Calculated properties

With vdW-DF-cx, we obtain for Rb₂CaCl₄ (space group No. 139) a lowest ω_opt(Γ) (< 0 if imaginary) of 29.32 cm^-1.
With r2SCAN+D3(BJ), we obtain for As2OSeS (space group P1) (-0.8% biaxial strain in the (010) plane) a lowest ω_opt(Γ) (< 0 if imaginary) of 47.40 cm^-1.
Calculations on Al₄NAs₃ (space group No. 25) (at the lattice parameters of Ga₄NAs₃) with PET-OMat-S (machine-learned potential) yield a lowest ω_opt(Γ) (< 0 if imaginary) of 83.17 cm^-1.
With rVV10, we obtain for HgSbP (space group No. 8) (remark: doubtful: it relaxed to a cell whose proportions differ from the given one's by over 8%) a lowest ω_opt(Γ) (< 0 if imaginary) of 26.76 cm^-1.
With GFN1-xTB (tight binding), we obtain for InGa₃P₃Sb (space group No. 160) ((0001) in-plane biaxial strain of +1%, no out-of-plane cell relaxation) a lowest ω_opt(Γ) (< 0 if imaginary) of 34.58 cm^-1.
Calculations on HfZrNiSi₃ (space group No. 38) with HSE yield a lowest ω_opt(Γ) (< 0 if imaginary) of 106.1 cm^-1.
With HSE, we obtain for LiRhTe₂ (space group No. 166) a lowest ω_opt(Γ) (< 0 if imaginary) of 74.30 cm^-1.
Calculations on BaSc2AgZn (space group I4mm) with r²SCAN yield a lowest ω_opt(Γ) (< 0 if imaginary) of 79.37 cm^-1.
Calculations on Ga2N (space group R-3m) with GGA-PBEsol yield a lowest ω_opt(Γ) (< 0 if imaginary) of 42.54 cm^-1.
Calculations on CsLiSnBr₄Cl₂ (space group No. 5) with GGA-PBEsol yield a lowest ω_opt(Γ) (< 0 if imaginary) of 28.38 cm^-1, a mean electronic dielectric constant ε_∞ of 3.046 and a long-wavelength index of refraction (isotropic average) of 1.745.
With r²SCAN, we obtain for VB₂ (space group No. 166) (-0.8% strain applied along the [0001] axis) a lowest ω_opt(Γ) (< 0 if imaginary) of 290.1 cm^-1.
With r²SCAN, we obtain for SrMgSSe (space group No. 160) a lowest ω_opt(Γ) (< 0 if imaginary) of 117.5 cm^-1, a mean electronic dielectric constant ε_∞ of 5.033, a long-wavelength index of refraction (isotropic average) of 2.244 and a birefringence Δn (n_e − n_o) of 0.013.
With GGA-PBEsol, we obtain for scheelite-type CaMoO₄ a lowest ω_opt(Γ) (< 0 if imaginary) of 104.6 cm^-1, a mean electronic dielectric constant ε_∞ of 4.079, a long-wavelength index of refraction (isotropic average) of 2.020 and a birefringence Δn (n_e − n_o) of 0.012. In the lab, it shows a refractive index of 1.974 (powellite, tetragonal, at 589 nm) and a size of the birefringence of 0.011 (powellite, at 589 nm).
Calculations on AuCuIn2Te4 (space group I-4) with BEEF-vdW yield a lowest ω_opt(Γ) (< 0 if imaginary) of 23.55 cm^-1.
With GGA-PBEsol, we obtain for In₂CuAg (space group No. 6) a lowest ω_opt(Γ) (< 0 if imaginary) of 50.55 cm^-1.
Calculations on RaAuSeF (space group No. 129) (-1% (110) biaxial strain) with PET-MAD-S 1.6 (machine-learned potential) yield a lowest ω_opt(Γ) (< 0 if imaginary) of -56.06 cm^-1.
With PET-OMat-S (machine-learned potential), we obtain for NiAu (space group No. 129) a lowest ω_opt(Γ) (< 0 if imaginary) of 70.67 cm^-1.
Calculations on CaLaCu₄ (space group No. 44) (at the lattice parameters of CaLaAu₄) with r²SCAN yield a lowest ω_opt(Γ) (< 0 if imaginary) of -28.27 cm^-1.
Calculations on Cu₂AgAl₃ (space group No. 123) with EAM (force field) (remark: doubtful: it relaxed to a cell whose proportions differ from the given one's by over 8%) yield a lowest ω_opt(Γ) (< 0 if imaginary) of 67.17 cm^-1.
With SG4, we obtain for Ga4P2AsSb (space group P3m1) (-2% uniaxial strain along [1-100]) a lowest ω_opt(Γ) (< 0 if imaginary) of 38.34 cm^-1.
With GGA-PBEsol, we obtain for TiW₂RuN₂ (space group No. 44) a lowest ω_opt(Γ) (< 0 if imaginary) of 102.5 cm^-1, an electron-phonon coupling constant λ of 0.522 and an electronic mean free path ℓ at room temperature of 3.253 nm.
With GGA-PBEsol, we obtain for La2B3C (space group Imm2) a lowest ω_opt(Γ) (< 0 if imaginary) of 98.27 cm^-1.
Calculations on InAl3N4 (space group P3m1) (+2% uniaxial strain along [0001]) with GGA-PBEsol yield a lowest ω_opt(Γ) (< 0 if imaginary) of 94.12 cm^-1, a direction-averaged lattice contribution to the thermal conductivity at room temperature of 88.00 W m-1 K-1, a 300 K lattice thermal conductivity (LTC) transverse to the c axis of 111.7 W m-1 K-1, a κ_L,c(300 K) of 40.50 W m-1 K-1 and a direction-averaged lattice contribution to the thermal conductivity at room temperature with every element isotopically pure of 88.46 W m-1 K-1.
With HSE12s, we obtain for MoPt2Au (space group P4/mmm) a lowest ω_opt(Γ) (< 0 if imaginary) of 67.68 cm^-1.
Calculations on CaPdRhGe₂ (space group No. 119) with HSE yield a lowest ω_opt(Γ) (< 0 if imaginary) of 126.2 cm^-1.
Calculations on c-Zr₃N₄ ((110) in-plane biaxial strain of +1%, no out-of-plane cell relaxation) with HSE yield a lowest ω_opt(Γ) (< 0 if imaginary) of 122.0 cm^-1.
With GGA-PBEsol, we obtain for La2GaAl2Ge (space group P-6m2) (-0.5% biaxial strain in the (0001) plane) a lowest ω_opt(Γ) (< 0 if imaginary) of 38.06 cm^-1.
Calculations on Y2GeMoO8 (space group I-4) with HSE yield a lowest ω_opt(Γ) (< 0 if imaginary) of 94.66 cm^-1.
With r²SCAN, we obtain for VAuAl (space group P63/mmc) (remark: not the ground state) a lowest ω_opt(Γ) (< 0 if imaginary) of 78.89 cm^-1.
Calculations on Ti₂W₃ (space group No. 166) (+2% (0001) biaxial strain) with GGA-PBEsol yield a lowest ω_opt(Γ) (< 0 if imaginary) of 141.7 cm^-1.
Calculations on D022 TaNi₃ (space group No. 139) with PET-OMat-S (machine-learned potential) yield a lowest ω_opt(Γ) (< 0 if imaginary) of 158.1 cm^-1.
With GGA-PBEsol, we obtain for MgCdZnO₃ (space group No. 156) a lowest ω_opt(Γ) (< 0 if imaginary) of 47.29 cm^-1.